Calculated properties

- vacant O site near the interface of La-doped HfO2/SiO2 on Si(001), 4.8 Å into the amorphous HfO2 from interface 2, the first interface of SiO2 with HfO2, total charge 0, reaction: the O vacancy + H2 → 2 H on its cations: RPBE + transition-state theory with a kT/h prefactor (remark: one path at one site in one model; not checked against measurements) zero-point-corrected log10 of the reverse reaction rate in s⁻¹ at 125 °C -13.8, zero-point-corrected log10 of the reverse reaction rate in s⁻¹ at 400 °C -2.6
- a regular Si-O bond near the interface of nitrided SiO2 on Si(001), 0.9 Å into the amorphous SiO2 from interface 1, total charge 0, reaction: among the atoms of Si-O + H2O, a step that breaks O-H and forms Si-O and O-H: RPBE + transition-state theory with a kT/h prefactor (remark: one path at one site in one model; a more direct path may be much lower; a higher saddle may be missing; not checked against measurements) zero-point-corrected log10 of the reverse reaction rate in s⁻¹ at 125 °C 7.4, zero-point-corrected log10 of the reverse reaction rate in s⁻¹ at 400 °C 9.9
- a Si dangling bond (backed by two Si and one O) near the interface of HfO2 on Si(001), 0.4 Å into the Si from interface 1, the upper (001) face of Si against HfO2, total charge +1, reaction: Si-H → bare Si + H in a nearby bond: HSE06 + transition-state theory with a kT/h prefactor (remark: one path at one site in one model; this method missed its lab check) zero-point-corrected log10 of the reverse reaction rate in s⁻¹ at 125 °C 2.2, zero-point-corrected log10 of the reverse reaction rate in s⁻¹ at 400 °C 6.8
- vacant oxygen site near the boundary between (11-20)-oriented ZnO and its amorphous Al2O3 overlayer, 5.5 Å into the ZnO from interface 1, total charge +2, reaction: H in the O vacancy + H on a nearby anion → the vacancy + H2: HSE06 + transition-state theory with a kT/h prefactor (remark: one path at one site in one model; not checked against measurements) zero-point-corrected log10 of the reverse reaction rate in s⁻¹ at 125 °C 8.0, zero-point-corrected log10 of the reverse reaction rate in s⁻¹ at 400 °C 10.2
- a Ge dangling bond (backed by two Si and one Ge) near the interface of SiO2 on relaxed Si0.5Ge0.5(001), 0.9 Å into the Si0.5Ge0.5 from interface 1, total charge 0, reaction: Ge-H → bare Ge + H in a nearby bond: RPBE + transition-state theory with a kT/h prefactor (remark: one path at one site in one model; the products have a lower arrangement; the same calculation in HSE06 missed its lab check) zero-point-corrected log10 of the reverse reaction rate in s⁻¹ at 125 °C 10.3, zero-point-corrected log10 of the reverse reaction rate in s⁻¹ at 400 °C 11.6
- regular Si–O bond near the a-SiO2/β-Ga2O3(-201) interface, 1.7 Å into the amorphous SiO2 from interface 1, total charge 0, reaction: Si-O + H2 → Si-H + H-O: HSE06 + transition-state theory with a kT/h prefactor (remark: one path at one site in one model; the bonds that change differ from those named; an end point may not be fully relaxed; more than one step, with one saddle converged; not checked against measurements) zero-point-corrected log10 of the reverse reaction rate in s⁻¹ at 125 °C -6.6, zero-point-corrected log10 of the reverse reaction rate in s⁻¹ at 400 °C 1.6